Task: estimate the r2SCAN on HSE06 geometries result for P on Si's site next to a vacancy of Si in alpha-quartz SiO2 in P3221 (charge 0, spin 1/2, about C1 symmetry, nucleus: Si with 4 O at 1.60 to 1.61 Å, 4.16 Å from the atom with the most spin) (remark: the isotropic part lacks core polarization).
Answer: A_iso(²⁹Si) -0.83 MHz and ²⁹Si dipolar hyperfine coupling T (A∥ = a_iso + 2T) -0.26 MHz

Task: estimate the r2SCAN+rVV10//rev-vdW-DF2 result for HCO(ads) → CO(ads) + H(ads) on TiN(100) with mixed N/Ti termination (remark: not checked against measurements).
Answer: ΔrE for separately adsorbed species 0.26 eV

Q: What does r2SCAN on r2SCAN+rVV10 geometries give for the 180° domain wall on (21-30) in wurtzite Al0.917Ga0.083N (an IDB* with a kink every 2½ cells, whose step moves those kinks, one random arrangement of 216 sites) (remark: not checked against measurements)?
A: The domain wall formation energy (DWE) is 296 mJ/m².

Task: estimate the a collision-limit estimate on ωB97M(2)//PBE0-D3(BJ) result for the gas-phase reaction GeMe3(NC4H8) → GeMe3 + NC4H8 (NC4H8: pyrrolidino) (remark: not checked against measurements).
Answer: upper bound on log10(k∞/s⁻¹) at 200 °C -16.0, upper bound on log10(k∞/s⁻¹) at 300 °C -9.7 and upper bound on log10(k∞/s⁻¹) at 400 °C -5.4

Task: estimate the RPBE ΔSCF on r2SCAN+rVV10 geometries result for an O atom (bonded to H and O, and to Ru of the surface) of intact adsorbed H2O2 on clean RuAl(110) (θ = 1.00 nm⁻²) (remark: its lab check passed, but had no case like this; at best metastable, as a reacted form is lower).
Answer: EB(O 1s) (EF = 0, calibrated to one experimental line) 533.08 eV

Q: What does DFT (PBEsol) give for the antipolar Pbca phase of HfO2 with uncompensated oxygen vacancies at 3.12% of the oxygen sites (supercell of Hf32O62, σij = 0 for all components) (remark: not checked against measurements)?
A: The energy relative to the polar orthorhombic Pca2_1 phase is -18.0 meV per formula unit.

Task: estimate the DFT (r2SCAN) result for interstitial C in Ti2N in P42/mnm (another low site, C next to 6 Ti, 1.78 Å from the nearest ideal Ti site).
Answer: net Bader charge of carbon -1.87 e and Bader atomic volume of carbon 11.9 Å³

Task: estimate the PBEsol + dilute-defect thermodynamics result for Hf vacancy in Al3Hf in I4/mmm (D022 structure) (remark: the same calculation in r2SCAN missed its lab check on diffusion in compounds).
Answer: Arrhenius formation energy at 300 °C at exact stoichiometry 1.96 eV, effective defect formation energy E_f,eff from the local Arrhenius slope of concentration at 300 °C, off-stoichiometric with 0.2 at.% excess Al 0.51 eV and effective defect formation energy E_f,eff from the local Arrhenius slope of concentration at 300 °C, off-stoichiometric with 0.2 at.% excess Hf 2.76 eV

Task: estimate the transition-state theory on r2SCAN+rVV10 result for the reaction Ru(tmm)(CO)3 → Ru(tmm)(CO)2* + CO (Ru(tmm)(CO)3 = tricarbonyl(trimethylenemethane)ruthenium) at a full inhibitor layer of butylphosphonic acid (bound by BuPO3H2 + OH* → PC4H10O3* + H2O; 4.5 per nm²) on hydroxylated m-ZrO2(-111) with 4.5 bridging OH/nm² (lateral cell area 1.33 nm², under 10 Pa of gas) (remark: not checked against measurements; a surface atom is drawn up, over an unknown barrier; from a constrained structure, not a true saddle; the reference layer relaxed to a lower form; with estimated vibrations).
Answer: log10 of the attempt frequency for reaction from the adsorbed state in s⁻¹ at 250 °C 12.9 and log10 of the forward rate constant from the adsorbed state (s⁻¹) at 250 °C -68.3

Task: estimate the DFT (r2SCAN) result for a Ga atom (bonded to 4 O; 3.23 Å from the defect) at interstitial H (charge -1; as a hydroxyl; nearest metals In at 2.5 Å, Ga at 2.5 Å, Ga at 2.6 Å, Zn at 2.6 Å and In at 3.1 Å) in amorphous InGaZnO4 of low density (5.53 g/cm³) (remark: not checked against measurements; a learned potential made the glass; metals trap two of the electrons, and in HSE06 such forms are almost never as stable as charge +1; includes a lasting rearrangement of the glass; without the cell's charged background, about 0.2 eV higher per unit of positive charge; with the core hole its sign may differ).
Answer: Ga 1s binding energy shift in the initial-state approximation, relative to the Ga mean in the pristine film -0.18 eV and initial-state chemical shift of the Ga 1s XPS binding energy from the same atom's defect-free value 0.08 eV

Q: What does r2SCAN with HSE06 band edges give for Cr on In's site in InAl7N8 in Cm (an ordered alloy, with chemical potentials relative to the elements of -1.55 eV for Cr and 0 eV for In) (remark: not checked against measurements)?
A: The defect formation energy ΔHD,q (q = +2, EF = EV) is -2.40 eV, the defect formation energy ΔHD,q (q = +1, EF = EV) is -1.81 eV, the defect formation energy ΔHD,q (q = 0, EF = EV) is 1.09 eV, the defect formation energy ΔHD,q (q = -1, EF = EV) is 4.95 eV, the defect formation energy ΔHD,q (q = -2, EF = EV) is 9.88 eV and the formation energy (EF = Eg/2) is 0.45 eV.

Task: estimate the B3LYP-D4/C-PCM result for the second transition state in the aqueous cleavage of the Si-H bond of Si(SiH3)(CH3)(OH)-H (a cluster model of silicon with carbon) by F⁻ (3 further explicit waters, etchant at 1 mol/L, associative path; at this point: Si-H breaks).
Answer: interatomic distance r(Si-H) for the bond to the departing group 2.755 Å and modulus of the imaginary frequency ωi 79 cm⁻¹

Q: What does r2SCAN-D4//ωB97X-D3(BJ) give for the gas-phase dissociative ionization e⁻ + ZrS → Zr⁺ + S + 2 e⁻ (remark: not checked against measurements; a ground state's spin is unsure; an atom's spin-orbit lowering may be too small)?
A: The thermochemical threshold at 0 K is 12.21 eV.

Q: What does one-shot HSE06 on r2SCAN+rVV10 orbitals and geometries give for an unsupported 2-cation-layer (100) slab cleaved from ferroelectric o-HfO2 (Pca21) (bare slab, in-plane cell relaxed, areas taken before relaxation, polar axis [001]) (remark: not checked against measurements)?
A: The bulk energy difference ΔE, parent phase minus monoclinic (P21/c) phase is 71.9 meV per cation.

Task: estimate the RPBE at r2SCAN's lattice result for As on Si's site next to B on Si's site in diamond cubic Si in Fd-3m (charge 0, C3v symmetry, local vibrational mode: the highest of 2, 2-fold degenerate).
Answer: harmonic vibrational frequency (64-site supercell, single k-point) 628 cm⁻¹

Task: estimate the r2SCAN-D4//ωB97X-D3(BJ) result for the electron-induced heterolysis SnCl3(OH) → SnCl3⁺ + OH⁻ in the gas phase (remark: not checked against measurements).
Answer: thermochemical threshold at 0 K 10.60 eV

Q: What does HSE06 ΔSCF on r2SCAN geometries give for an In atom (with a share of the trapped electrons; neighbours O at 2.12, 2.14 and 2.30 Å; nearest metal Ga at 2.71 Å; 2.6 Å from the defect) at an O vacancy holding one H (charge -1; as H on metal; the missing O was bonded to 1 Ga and 2 Zn; nearest metals Zn at 2.0 Å, Zn at 2.0 Å, Ga at 2.1 Å, In at 2.6 Å and Ga at 3.3 Å) in amorphous 5:1:3 indium-gallium-zinc oxide (remark: not checked against measurements; a learned potential made the glass; metals trap two of the electrons, and in HSE06 such forms are almost never as stable as charge +1; without the cell's charged background, about 0.2 eV higher per unit of positive charge)?
A: The indium 3d core-level binding energy minus its mean value in the film without defects is -0.13 eV.

Task: estimate the harmonic transition-state theory on rev-vdW-DF2 result for the reaction AlH(Me-amd)* → Al(Me-amd)* + H* on Al/Ir-terminated IrAl(110) (Me-amd: N,N'-dimethylacetamidinate) (remark: this method missed its lab check on barriers; a bond is so stretched that an adsorbate may be little more than its pieces).
Answer: log10 of the forward rate constant in s⁻¹ at 200 °C 11.7, log10 of the forward rate constant in s⁻¹ at 300 °C 12.0 and log10 of the forward rate constant in s⁻¹ at 400 °C 12.2

Task: estimate the PBEsol with a finer k-mesh on r2SCAN+rVV10 geometries result for a shorted capacitor of wurtzite Al0.67Sc0.33N (0001) between W(110) electrodes (6 cation planes thick, ordered alloy with zigzag chains of the rarer cation, bcc W strained to fit the film, abrupt single-domain model) (remark: the same calculation in HSE06 missed its lab check; the film is so thin that its interfaces distort its middle).
Answer: φBn at the interface where P points from the electrode into the film 0.67 eV, n-type Schottky barrier with polarisation pointing towards the interface 1.22 eV, p-type Schottky barrier with polarisation pointing away from the interface 2.16 eV and p-type Schottky barrier with polarisation pointing towards the interface 1.60 eV

Task: estimate the r2SCAN-D4/SMD//B3LYP-D4 result for the reaction of the HF2⁻ anion with Si(OSiH3)2Cl–OSiH3 (model compound for SiO2) that cleaves the Si–O linkage in water (1 M etchant, 3 more waters treated explicitly, associative channel) (remark: this method missed its lab check).
Answer: activation free energy at 25 °C (largest rise from the reactants or any earlier minimum) 46.7 kJ/mol and log10 of the Eyring rate constant per bond (s⁻¹) at 25 °C and 1 M etchant 4.6

Task: estimate the DD-RSH-CAM result for substitutional Mo on the Mg site in magnesium aluminum oxide spinel.
Answer: zero-phonon line for hole capture in charge state +1 5.16 eV, relaxation energy for hole capture in charge state +1 1.50 eV, average vibrational quantum for hole capture by a center of charge +1 88 meV, lower bound on the Huang–Rhys factor S for hole capture in charge state +1 17.0, classical activation barrier to radiationless hole capture at a centre of charge +1 2.24 eV and PL peak position for radiative hole capture by the +1 charge state 3.67 eV

Q: What does PBEsol ΔSCF on r2SCAN+rVV10 geometries give for a C atom (in C3H9Si; bonded to 3 H and Si; one of 3 alike) of the adsorbed product of the step O-H* + SiMe3(NMe2) → O-SiMe3* + HNMe2 on OH/H-terminated Ge(100)-(2×1) (one of each per dimer, all OH on the same side of the dimer row) (θ = 0.78 nm⁻²) (remark: not checked against measurements; the product may have lower forms)?
A: The C 1s core-level shift relative to C bonded to 3 H and one Si in gas-phase SiMe3(NMe2) is -1.24 eV.

Task: estimate the RPBE on rescaled rev-vdW-DF2 geometries result for F in place of one Si atom 0.4 Å below the Si-terminated TaSi2(10-12) surface (F relaxes off the site) (remark: the same calculation in rev-vdW-DF2 missed its lab check on pure metals).
Answer: incorporation energy of F in place of Si (F supplied by gaseous HF minus ½ H2, displaced atom going to crystalline Si) -0.52 eV and energy of segregation from the corresponding site 4.2 Å deep to this site (negative if favorable) -3.90 eV

Task: estimate the HSE06 on r2SCAN geometries result for an O atom (bonded to 1 Ga and 3 Zn; 2.83 Å from the defect) at interstitial H (charge -1; as H on metal; nearest metals Ga at 1.6 Å, Ga at 2.3 Å, Zn at 2.6 Å, Zn at 3.1 Å and Zn at 3.3 Å) in amorphous 1:3:6 indium-gallium-zinc oxide (remark: such values missed their lab check; a learned potential made the glass; usually not the lowest form at this charge; the sign means little, as η is near 1).
Answer: NQCC C_Q for ¹⁷O -1.82 MHz

Q: What does DFT (r2SCAN) give for an O atom (bonded to 2 In and 1 Zn; 3.51 Å from the defect) at an O vacancy (charge +2; the missing O was bonded to 4 In; nearest metals In at 2.4 Å, In at 2.4 Å, In at 2.5 Å, In at 2.7 Å and Zn at 3.0 Å) in amorphous In-Zn-O with In:Zn = 1:2 (remark: such values missed their lab check; a learned potential made the glass; the structure isn't a minimum in HSE06)?
A: The NQCC C_Q for ¹⁷O is 3.35 MHz and the quadrupolar asymmetry is 0.20.

Q: What does r2SCAN+rVV10//rev-vdW-DF2 give for CH3CH2CH2CH2 adsorbed on Si-terminated ZrSi2(021) (axes c < a < b) (remark: the same calculation in rev-vdW-DF2 missed its lab check)?
A: The E_f (vs. CH4(g), H2(g)) is 1.56 eV.

Q: What does ωB97M-V//ωB97X-D3(BJ) give for gaseous SbH(SH) (name: hydrido(sulfanyl)antimony) (remark: not checked against measurements)?
A: The AIE is 7.80 eV.

Q: What does PBEsol on rescaled r2SCAN geometries give for a freestanding 0.59 nm thick membrane with (001) surface orientation, made of tetragonal niobium monoarsenide (NbAs) in I4_1md (4-atomic-layer slab, asymmetrically terminated, topmost layer Nb, 300 K, J ∥ lower-σ in-plane <100> axis) (remark: not checked against measurements)?
A: The ballistic conductance per unit width for a Fermi level shift of -0.2 eV is 5.20 G₀/nm, the ballistic conductance per unit width for a Fermi level shift of -0.1 eV is 4.32 G₀/nm, the ballistic conductance per unit width for a Fermi level shift of +0.1 eV is 3.89 G₀/nm and the ballistic conductance per unit width for a Fermi level shift of +0.2 eV is 2.69 G₀/nm.

Q: What does LAK give for the N_O substitution in the Mo(110)/amorphous SiO2/Mo(110) sandwich containing 1.8 extra O per nm² (distance to the outermost electrode plane 8.9 Å, interface 1, in am-SiO2, coordination 2 Si, sheet density 8.9×10¹³ cm⁻²) (remark: one site in one model)?
A: The equilibrium defect charge state at the electrode's Fermi level is -1 e, the Bader electron transfer from the defect to the electrode is -0.36 and the charge state of the N atom by Bader charge partitioning is -2.31 e.

Q: What does r2SCAN ΔSCF on r2SCAN+rVV10 geometries give for an F atom (in C4F6, which has no bond to the surface; bonded to C; F-C 1.34 Å; one of 4 alike) of reacted octafluorocyclobutane (split into C4F6 (with no bond to the surface) and 2 × F (on Si)) on bare NiSi(010), in the setting Pnma, whose b is the shortest axis (coverage 0.89 per nm²) (remark: not checked against measurements; the thin slab distorts; the surface is metastable, as it has a lower form; other products may be lower; a charge-transfer final state, so the main line may lie higher)?
A: The F 1s binding energy plus the adsorbate-free surface's work function minus the 1s binding energy of F bonded to C in gaseous C4F8 is -1.98 eV and the final-state term of ΔBE(F 1s) vs. F bonded to C in gas-phase C4F8, after adding the work function Φ of the adsorbate-free surface is -1.52 eV.

Q: What does r2SCAN on HSE06 geometries give for substitutional Fe on the Sn site in rutile stannic oxide in P4_2/mnm (charge -1, spin 5/2, about D2h symmetry, nucleus: O with 3 Sn at 2.05 to 2.07 Å, 4.67 Å from the atom with the most spin, mean of 2 alike) (remark: in a test radical the isotropic part was over 25% off the all-electron value)?
A: The ¹⁷O hyperfine coupling (Axx + Ayy + Azz)/3 is -1.80 MHz and the anisotropic ¹⁷O hyperfine coupling constant b (A∥ = a + 2b) is -0.28 MHz.

Q: What does scalar-relativistic r2SCAN give for an isolated system of one neutral selenium atom and one neutral lanthanum atom (lowest electronic state found, interaction energy divided by the bare nuclear Coulomb repulsion) (remark: not checked against measurements; r2SCAN's free La atom has a configuration that isn't the lowest in CCSD(T))?
A: The screening function χ at an internuclear separation of 1.8 Å is 0.000334, the screening function χ at an internuclear separation of 2 Å is -0.000101 and the screening function χ at an internuclear separation of 2.2 Å is -0.000341.